First-principles data

crystal  system  method  remark  nearest-neighbor W-Mo distance (charge state +1) [angstrom]  nearest-neighbor W-Mo distance (charge state 0) [angstrom]  nearest-neighbor W-Mo distance (charge state -2) [angstrom]
2H-MoTe2  W interstitial (W_i)  HSE06 hybrid DFT  this charge state isn't settled  2.59  2.58  2.58